Formula, Space group, Method, Bulk modulus B0 [GPa]
K2TaNiSe4, C2/c, r2SCAN+rVV10, 23
monoclinic RbAuBi2 intermetallic, "P2/m, monoclinic", r2SCAN+rVV10, 21
trigonal FeGa35N36 (iron gallium nitride), "P3m1, trigonal", r²SCAN, 196
tetragonal In3CuP2S2, "P-4m2, tetragonal", r²SCAN, 70
Ba3As4, Fdd2, r2SCAN+rVV10, 37
orthorhombic Sc3Ni2Si3 (scandium nickel silicide), "Cmcm, orthorhombic", r²SCAN, 130
ZrPd6Bi, P4/mmm, r²SCAN, 157
orthorhombic CaIrCu intermetallic, "Imma, orthorhombic", r²SCAN, 122